Computed values

Crystal  Space group  Case  Method  Remark  Result
NbMg2LaN4  #31  Ca-for-La substitution (CaLa)  r2SCAN with HSE06 band edges  further charges may be stable  ZPL (e⁻ capture at q = 0) 3.10 eV; relaxation energy E_rel (electron capture, initial charge 0) 0.37 eV; average phonon energy ⟨ħω⟩ for electron trapping at a defect of charge 0 61 meV; Huang–Rhys factor S (lower bound, electron capture, q = 0) 6.1; configuration-coordinate crossing-point barrier for electron capture by the 0 charge state 4.98 eV; emission maximum assuming radiative electron capture by a center of charge 0 2.73 eV
c-boron nitride  -  N interstitial (N_i)  DD-RSH-CAM  -  ZPL (e⁻ capture at q = 0) 2.74 eV; relaxation energy E_rel (electron capture, initial charge 0) 0.74 eV; average phonon energy ⟨ħω⟩ for electron trapping at a defect of charge 0 154 meV; Huang–Rhys factor S (lower bound, electron capture, q = 0) 4.8; configuration-coordinate crossing-point barrier for electron capture by the 0 charge state 1.35 eV; emission maximum assuming radiative electron capture by a center of charge 0 2.00 eV
HfO2 (hafnium dioxide)  #137  C-for-O substitution (CO)  r2SCAN with HSE06 band edges  further charges may be stable  ZPL energy for hole capture by the +3 charge state 3.33 eV; Franck–Condon shift for hole capture at charge +3 1.37 eV; avg. phonon energy (h⁺ capture at q = +3) 88 meV; lower limit of the Huang-Rhys parameter for hole capture at q = +3 15.6; classical energy barrier for hole capture by multiphonon emission at charge +3 0.70 eV; emission peak energy for radiative hole capture in charge state +3 1.96 eV
LN-type zinc tin trioxide  -  Cr-for-Sn substitution (CrSn)  r2SCAN with HSE06 band edges  -  ZPL (e⁻ capture at q = +1) 1.68 eV; relaxation energy E_rel (electron capture, initial charge +1) 0.75 eV; average phonon energy ⟨ħω⟩ for electron trapping at a defect of charge +1 75 meV; Huang–Rhys factor S (lower bound, electron capture, q = +1) 10.1; configuration-coordinate crossing-point barrier for electron capture by the +1 charge state 0.28 eV; emission maximum assuming radiative electron capture by a center of charge +1 0.92 eV
YSbSe3  P21/m  Se vacancy, site 2e at 0.42 0.25 0.34  r2SCAN+rVV10 with HSE06 band edges  further charges may be stable  ZPL (e⁻ capture at q = +1) 0.80 eV; relaxation energy E_rel (electron capture, initial charge +1) 0.43 eV; average phonon energy ⟨ħω⟩ for electron trapping at a defect of charge +1 12 meV; Huang–Rhys factor S (lower bound, electron capture, q = +1) 36.0; configuration-coordinate crossing-point barrier for electron capture by the +1 charge state 0.08 eV; emission maximum assuming radiative electron capture by a center of charge +1 0.38 eV
InTaP2O12S  #9  H in an interstitial position (H_i)  r2SCAN with HSE06 band edges  -  ZPL energy for hole capture by the 0 charge state 3.69 eV; Franck–Condon shift for hole capture at charge 0 1.07 eV; avg. phonon energy (h⁺ capture at q = 0) 110 meV; classical energy barrier for hole capture by multiphonon emission at charge 0 1.60 eV; emission peak energy for radiative hole capture in charge state 0 2.62 eV; full width at half maximum of the emission band at 300 K for hole capture at charge 0 0.82 eV
wurtzite AlN  P63mc  W on Al's site  DD-RSH-CAM  -  ZPL (e⁻ capture at q = +2) 3.88 eV; relaxation energy E_rel (electron capture, initial charge +2) 0.82 eV; average phonon energy ⟨ħω⟩ for electron trapping at a defect of charge +2 99 meV; Huang–Rhys factor S (lower bound, electron capture, q = +2) 8.3; configuration-coordinate crossing-point barrier for electron capture by the +2 charge state 2.82 eV; emission maximum assuming radiative electron capture by a center of charge +2 3.05 eV
LaSrSbTe  #160  Mn-for-La substitution (MnLa)  r2SCAN+rVV10 with HSE06 band edges  further charges may be stable  ZPL (e⁻ capture at q = 0) 0.76 eV; relaxation energy E_rel (electron capture, initial charge 0) 0.37 eV; average phonon energy ⟨ħω⟩ for electron trapping at a defect of charge 0 11 meV; Huang–Rhys factor S (lower bound, electron capture, q = 0) 32.2; configuration-coordinate crossing-point barrier for electron capture by the 0 charge state 0.10 eV; emission maximum assuming radiative electron capture by a center of charge 0 0.39 eV
celestite (strontium sulphate)  -  Cl-for-O substitution (ClO), site 4c at 0.2 0.25 0.54  r2SCAN with HSE06 band edges  -  ZPL (e⁻ capture at q = 0) 4.18 eV; relaxation energy E_rel (electron capture, initial charge 0) 2.15 eV; average phonon energy ⟨ħω⟩ for electron trapping at a defect of charge 0 66 meV; Huang–Rhys factor S (lower bound, electron capture, q = 0) 32.8; configuration-coordinate crossing-point barrier for electron capture by the 0 charge state 0.48 eV; emission maximum assuming radiative electron capture by a center of charge 0 2.02 eV
SrS3 (strontium trisulfide)  #41  Cl-for-S substitution (ClS), site 8b at 0.14 0.17 0.64  r2SCAN+rVV10 with HSE06 band edges  further charges may be stable  ZPL (e⁻ capture at q = 0) 1.75 eV; relaxation energy E_rel (electron capture, initial charge 0) 0.50 eV; average phonon energy ⟨ħω⟩ for electron trapping at a defect of charge 0 28 meV; Huang–Rhys factor S (lower bound, electron capture, q = 0) 18.0; configuration-coordinate crossing-point barrier for electron capture by the 0 charge state 0.79 eV; emission maximum assuming radiative electron capture by a center of charge 0 1.25 eV
layered monoclinic germanium(IV) selenide  -  Sb-for-Ge substitution (SbGe), site 4e at 0.16 0.5 0.3  HSE06  -  ZPL (e⁻ capture at q = +1) 1.27 eV; relaxation energy E_rel (electron capture, initial charge +1) 0.56 eV; average phonon energy ⟨ħω⟩ for electron trapping at a defect of charge +1 23 meV; Huang–Rhys factor S (lower bound, electron capture, q = +1) 24.2; configuration-coordinate crossing-point barrier for electron capture by the +1 charge state 0.22 eV; emission maximum assuming radiative electron capture by a center of charge +1 0.70 eV
GeAsS  #52  Br-for-S substitution (BrS)  r2SCAN+rVV10 with HSE06 band edges  further charges may be stable  ZPL energy for hole capture by the -1 charge state 1.62 eV; Franck–Condon shift for hole capture at charge -1 0.35 eV; avg. phonon energy (h⁺ capture at q = -1) 21 meV; lower limit of the Huang-Rhys parameter for hole capture at q = -1 17.1; classical energy barrier for hole capture by multiphonon emission at charge -1 1.15 eV; emission peak energy for radiative hole capture in charge state -1 1.27 eV